First-principles data

[r2SCAN+rVV10] Y6Pt2Te3S [C2/m]: DOS at the Fermi level = 0.49 per eV per atom
[r2SCAN+U shifted to the HSE06 gap] rubidium zinc cobalt fluoride Rb₂ZnCoF₆ [No. 225]: refractive index in the long-wavelength limit = 1.53, ion-clamped dielectric constant = 2.34, 589 nm refractive index = 1.54, Abbe number = 82, absorption threshold for vertical transitions at α = 1 μm⁻¹ = 6.66 eV, theoretical absorption onset relative to the band gap = 1.49 eV